r2SCAN meta-GGA predicts that the point defect Pt_Ni in IrNi (R-3m) (1/16 substitution) has a density of states within about 0.4 eV of the Fermi energy of 1.357 states/eV per atom.

DFT (PBEsol) predicts that a neutral Zr vacancy (site 2 of 2) in Zr2Ti2CrN5 (R3m) (40-atom cell) has a density of states within about 0.4 eV of the Fermi energy of 0.363 states/eV per atom, a spin polarisation near the Fermi level of 3.03 % and a maximum spin magnetic moment on a single atom of 2.040 μ_B.

rMGGAC gives TaNb9C5 (P3m1) a density of states within about 0.4 eV of the Fermi energy of 0.328 states/eV per atom.

r2SCAN+D3(BJ) gives CuInSn2 (P4/mmm) a density of states within about 0.4 eV of the Fermi energy of 0.404 states/eV per atom.

DFT-LDA predicts that Ti4Co7Ge6 (Im-3m) (remark: doubtful: the average over energy may be far from the value at the Fermi level itself, and can even change the other way) has a density of states within about 0.4 eV of the Fermi energy of 0.785 states/eV per atom.

HISS gives the neutral point defect Zr_Cu in ZrNiCuAl (P-3m1) (calculated in a cell of 32 atoms) a density of states within about 0.4 eV of the Fermi energy of 0.382 states/eV per atom.

HSE06 hybrid DFT gives a neutral Pd vacancy (14-fold site) in Zr3Pd2Zn (P4mm) (24-atom cell) a density of states within about 0.4 eV of the Fermi energy of 0.628 states/eV per atom.

r2SCAN meta-GGA gives the point defect Ge_Al in MgAu4Zn2Al (R-3m) (1/4 substitution) a density of states within about 0.4 eV of the Fermi energy of 0.250 states/eV per atom.

DFT (PBEsol) gives Ca substituting for Ti in NiAs-type TiSe (P63/mmc) (1 in 18) a density of states within about 0.4 eV of the Fermi energy of 0.672 states/eV per atom.

DFT (PBEsol) gives PdZnIn4 (P4/mmm) a density of states within about 0.4 eV of the Fermi energy of 0.332 states/eV per atom.

DFT (PBEsol) gives LaGe (P2_1/m) a density of states within about 0.4 eV of the Fermi energy of 0.802 states/eV per atom.

r2SCAN meta-GGA gives B2 PdCu a density of states within about 0.4 eV of the Fermi energy of 0.986 states/eV per atom.

BEEF-vdW predicts that MnAl6 (Cmcm) has a density of states within about 0.4 eV of the Fermi energy of 0.344 states/eV per atom.

r2SCAN meta-GGA gives Ti substituting for Zr in Zr4NbC4 (I4/m) (1 in 16) a density of states within about 0.4 eV of the Fermi energy of 0.401 states/eV per atom.

r2SCAN meta-GGA gives SrNi4O8 (R-3m) a density of states within about 0.4 eV of the Fermi energy of 0.497 states/eV per atom, a spin polarisation near the Fermi level of 39.68 % and a maximum spin magnetic moment on a single atom of 1.462 μ_B.

r2SCAN meta-GGA gives the point defect In_Ge in SnCoGe (F-43m) (1/8 substitution) a density of states within about 0.4 eV of the Fermi energy of 0.589 states/eV per atom.

DFT (PBEsol) predicts that Pd16TaIn15 (Fm-3m) has a density of states within about 0.4 eV of the Fermi energy of 0.432 states/eV per atom.

MS-PBEl gives Lu4Sc2Zn5Si (Cm) a density of states within about 0.4 eV of the Fermi energy of 0.631 states/eV per atom.

optB86b-vdW predicts that NbW3Se7Te (P3m1) has a density of states within about 0.4 eV of the Fermi energy of 0.279 states/eV per atom.

r2SCAN meta-GGA gives Sb substituting for Te (next to 3 Re) in TaRe3S4Te4 (R3m) (1 in 16) a density of states within about 0.4 eV of the Fermi energy of 0.410 states/eV per atom.

DFT-LDA predicts that Nb3Si2 (P4/mbm) has a density of states within about 0.4 eV of the Fermi energy of 0.606 states/eV per atom.

HSE03 predicts that ScPt2Zn (I4/mmm) has a density of states within about 0.4 eV of the Fermi energy of 0.265 states/eV per atom.

r2SCAN+SOC gives the point defect Ga_Pt (10-fold site) in Pt8Al21 (I4_1/a) (1/16 substitution) a density of states within about 0.4 eV of the Fermi energy of 0.207 states/eV per atom.

DFT-LDA predicts that La4CuO7 (C2/m) has a density of states within about 0.4 eV of the Fermi energy of 0.064 states/eV per atom.

DFT-LDA predicts that VNi6In (P4/mmm) (remark: doubtful: the average over energy may be far from the value at the Fermi level itself, and can even change the other way) has a density of states within about 0.4 eV of the Fermi energy of 0.692 states/eV per atom.

HSE06 hybrid DFT predicts that a neutral Al vacancy (site 1 of 3) in Ti4TaAl5 (P2/m) (30-atom cell) has a density of states within about 0.4 eV of the Fermi energy of 0.558 states/eV per atom.

r2SCAN+SOC gives the neutral point defect Cu_Au (site 1 of 2) in Au3Cu5Sn8 (P-3m1) (calculated in a cell of 48 atoms) a density of states within about 0.4 eV of the Fermi energy of 0.327 states/eV per atom.

HSE06 hybrid DFT gives the neutral point defect P_i in YRh3P (I4mm) (calculated in a cell of 25 atoms) a density of states within about 0.4 eV of the Fermi energy of 0.344 states/eV per atom.

HSEsol predicts that the neutral point defect V_Hf in Hf2TaNb3C6 (P-3m1) (calculated in a cell of 36 atoms) has a density of states within about 0.4 eV of the Fermi energy of 0.212 states/eV per atom.

DFT (PBEsol) predicts that L12 Fe3Ni has a density of states within about 0.4 eV of the Fermi energy of 1.511 states/eV per atom, a spin polarisation near the Fermi level of 13.33 %, a Voigt–Reuss–Hill shear modulus of 94.32 GPa, a polycrystalline Young's modulus (Hill) of 236.8 GPa, a maximum spin magnetic moment on a single atom of 1.859 μ_B and a ΔH_mix from the Fm-3m end members Ni and Fe of 5.818 meV/atom.

DFT (PBEsol) gives the point defect N_O in a sheet of OsTlOCl4 (1/4 substitution) a density of states within about 0.4 eV of the Fermi energy of 0.521 states/eV per atom.

DFT (PBEsol) gives the neutral point defect V_Hf in HfZrAsP (P-6m2) (calculated in a cell of 32 atoms) a density of states within about 0.4 eV of the Fermi energy of 0.373 states/eV per atom.